First-principles data

- nickel (Ni) (#225), open step along [11-2] on the (111) surface, vicinal (465), 12.2 Å terraces, step height 1 ML, no reconstruction, Ni site with CN = 10 for r_cut = 2.94 Å: PBEsol displacement Δz from the ideal bulk site along the outward normal of the vicinal surface 0.04 Å, average change from bulk in the lengths of bonds to neighboring atoms -0.1 %, occupied d-band center relative to the Fermi level -1.90 eV, magnetic moment on the atom 0.66 Bohr magnetons